DFT results

With r2SCAN, we obtain for diffusion of interstitial Re in ruthenium monosilicide [Pm-3m] a Bader atomic charge of rhenium in the transition-state configuration of -0.92 e, a magnetic moment of Re at the transition state of 0 μ_B, a relaxation volume at the saddle point of 31.5 Å3, a shortest Re–Si separation in the transition-state geometry of 2.19 Å and a shortest Re–Ru separation in the transition-state geometry of 2.26 Å. With transition-state theory on HSE06//r2SCAN+rVV10 with r2SCAN+rVV10's prefactor, we obtain for a single Cu adatom on 1.5%-biaxially-tensile-strained monolayer WS2 (remark: the same calculation in r2SCAN+rVV10 missed its lab check on barriers) a hopping rate per path in the easiest direction at 25 °C of 2.5e+10 s⁻¹ and a hopping rate per path in the easiest direction at 100 °C of 7.1e+10 s⁻¹. Calculations on the reaction Y-O + NH3 → Y-NH2 + H-O of one molecule with one Y-O bond in amorphous Y2O3 (at one 2.19 Å bond picked for a low transition state, with the attacked Y bonded to 6 O, and the leaving O to 3 Y at angles of 113° and 124° to the bond) with rev-vdW-DF2 on r2SCAN+rVV10 geometries (remark: not checked against measurements; a learned potential made the glass; other bonds change too; the search is unsure in glasses with a metal; includes a lasting rearrangement of the glass) yield a pre-reaction complex (PRC) formation energy from the free gas molecule and the empty glass host of -0.21 eV. With r2SCAN+rVV10//rev-vdW-DF2, we obtain for Al(Me-amd)(CH3)2 adsorbed on the (0001) surface of Co (Me-amd: N,N'-dimethylacetamidinate) (remark: the same calculation in rev-vdW-DF2 missed its lab check on binding energies) a Gibbs adsorption energy within the harmonic approximation at 200 °C and 10 Pa of -0.27 eV and a Gibbs adsorption energy within the harmonic approximation at 300 °C and 10 Pa of 0.07 eV. Calculations on the reaction Zr* + 4 F* + 3 HNMe2(g) → ZrF(NMe2)3(g) + 3 HF(g) at the added Zr atom (originally bonded to 6 F) on β-ZrF4(100) plus one ZrF4 formula unit (cell area 1.54 nm²) with r2SCAN+rVV10 (remark: this method missed its lab check on which materials etch) yield an overall reaction energy, normalised to the number of atoms removed of 5.58 eV. Calculations on interstitial H near the interface of Al2O3 on Ge(001) (7.0 Å into the Ge from interface 2, the lower (001) face of Ge against Al2O3, bonded to 2 Ge at charge +1, bonded to 1 Ge at charge -1) with HSE06 (remark: one site in one model; this method missed its lab check) yield an A_iso(73Ge) of the atom with the highest spin population, q = 0 of -73.6 MHz. Calculations on the band of the rock of CH3 bonded to Sn (the higher in wavenumber of 2 such; 3 modes per cell) at the reacting site before the step O-SnMe3* + H2O → O-SnMe2(OH)* + CH4 (earlier: SnMe4 binds at O-H and loses Me as CH4) on a-InGaZnO4 (6.9 OH/nm²) (simulation cell of 1.2 nm²) with r2SCAN+rVV10 (remark: not checked against measurements; one small patch, and a learned potential made the glass) yield an absolute IR intensity A per cell (E-field perpendicular to the surface) of 26 km/mol. With RPBE, we obtain for grain boundary diffusion of Co in bcc Nb along the Σ5(310)[001] symmetric tilt boundary (remark: the same calculation in r2SCAN missed its lab check; metastable, as the host can rebuild around the defect) an energy barrier for Co interstitial or interstitialcy migration along [001] of 0.09 eV and an energy barrier for Co interstitial or interstitialcy migration along [1-30] of 0.09 eV. Calculations on an In atom (bonded to 6 O; 3.98 Å from the defect) at an O vacancy (charge +2; the missing O was bonded to 4 Zn; nearest metals Zn at 1.9 Å, Zn at 1.9 Å, Zn at 2.1 Å, Zn at 2.3 Å and Zn at 3.4 Å) in a-In-Zn-O (cation ratio In:Zn = 1:5) with HSE06 on r2SCAN geometries (remark: such values missed their lab check, which had only other elements; a learned potential made the glass; includes a lasting rearrangement of the glass; the sign means little, as η is near 1) yield a C_Q(¹¹⁵In) of -74 MHz. Calculations on an O atom (bonded to 1 H at 1.00 Å, 1 Si at 1.70 Å and 1 Hf at 2.26 Å; bonded to the added H; at the SiO2/HfO2 interface nearest the channel's lower face) at interstitial H (charge +1; 0.2 Å into the amorphous SiO2 from the SiO2/HfO2 interface nearest the channel's lower face) in a stack of HfO2/SiO2 on a (110)-oriented silicon substrate with HSE06 ΔSCF (remark: atoms' shifts narrowly missed their lab check; one small model of the interface) yield an O 1s core-level shift relative to the mean binding energy inside the defect-free amorphous SiO2 on the channel's upper face of 1.34 eV. With DD-r2SCAN, we obtain for V_Ga in zincblende gallium antimonide (ground-state configuration in each charge state) (remark: the spin is unsure; not checked against measurements) a charge-state transition level (-/2-) referenced to the VBM of 0.25 eV, a pressure coefficient of ε(-1/-2) − EV of 3 meV/GPa and a pressure derivative of the (-1/-2) level depth below the conduction-band minimum of 142 meV/GPa. Calculations on a nearest-neighbor W_Hf–Ca_Hf pair in monoclinic hafnium oxide [P21/c] (ground-state configuration in each charge state) with DD-r2SCAN (remark: not checked against measurements) yield a lowest eigenvalue of the elastic dipole tensor in charge state 0 (positive for lattice expansion) of -0.7 eV, an intermediate eigenvalue of the elastic dipole tensor in charge state 0 (positive for lattice expansion) of 2.9 eV and a highest principal component of the elastic dipole tensor, P_max (charge state 0, positive for expansion of the host) of 4.2 eV. Calculations on a Ga atom (bonded to 4 O; 3.43 Å from the defect) at interstitial H (charge +1; as a hydroxyl; nearest metals Ga at 2.3 Å, Zn at 2.4 Å, Zn at 2.8 Å, Ga at 3.0 Å and Ga at 3.3 Å) in a-Ga-Zn-O (cation ratio Ga:Zn = 5:1) with LAK on r2SCAN geometries (remark: such values missed their lab check; a learned potential made the glass) yield a ⁷¹Ga quadrupole coupling C_Q (eQV_zz/h) of 24.0 MHz. Calculations on Al on Mo's site (in the electrode's outer plane; nearest its centre are Al at 0.0 Å, O at 1.9 Å and Mo at 2.7 Å) in a stack of m-HfO2(010) clad between Mo(110) electrode layers with PBEsol on r2SCAN geometries (remark: atoms' shifts narrowly missed their lab check; one small model of the interface) yield a defect-induced ΔEB(Mo 3d) (initial state, one atom 3.1 Å from the defect center, lower of 2 distinct values there) of -0.02 eV, an initial-state Mo 3d core-electron binding energy shift (ΔCEBE) induced by the defect on one atom lying 3.1 Å from its centre, the higher in value of 2 classes at that radius of 0.04 eV, a defect-induced initial-state Mo 3d core-level shift for one atom 3.2 Å from the defect center of 0.02 eV, a defect-induced initial-state Hf 4f core-level shift for one atom 3.9 Å from the defect center of 0.02 eV, a defect-induced initial-state O 1s core-level shift for one atom 4.0 Å from the defect center of -0.02 eV and a defect-induced initial-state O 1s core-level shift for one atom 4.1 Å from the defect center of 0.03 eV. Calculations on the etch step (*Ge)2(*GeH)Ge(OH) + HBr(g) → (*Ge)2(*GeH)GeBr + H2O(g) (HBr replacing OH) on (100) face of germanium in the 2×1 reconstruction, with each dimer passivated by one OH and one H and OH confined to one side of the row (reactive Ge, pre-reaction bond lengths O 1.80, Ge 2.44, Ge 2.45, Ge 2.52 Å, 1.80 Å bond broken, 1.28 nm² supercell) with r2SCAN+rVV10 (remark: the saddle covers only a later part of the step) yield a ΔE_ZPE of the transition state vs. separated reactants of 0.16 eV. Calculations on an Al vacancy near the interface of SiO2 on the polar faces of Al0.25Ga0.75N (0.6 Å into the Al0.25Ga0.75N from interface 1, the metal face, (0001), of Al0.25Ga0.75N against SiO2, at a site bonded to 3 N + 1 O) with HSE06 (remark: one site in one model) yield a M_tot (spin) for charge state -2 of 1 μ_B, a shortest N–O separation across the vacancy, charge state -2 of 2.90 Å and a Hirshfeld spin population of the most spin-polarized atom, N, charge state -2 of 0.76 μ_B.